Calculated properties

- bare α-Al2O3 (0001) substrate, surface Al atom (bonded to 3 O, and to I of the adsorbate; 0.5 Å above the adsorbate-free surface's top heavy atom) beside reacted HI (split into I (on Al) and H (on O)), coverage 0.73 per nm²: PBEsol ΔSCF on r2SCAN+rVV10 geometries (remark: its lab check passed, but had no case like this; its calibration, in a metal, may not carry over; other products may be lower) core-level Al 2p3/2 binding energy (from the vacuum level of the adsorbate-free surface, calibrated to one measured line) 78.49 eV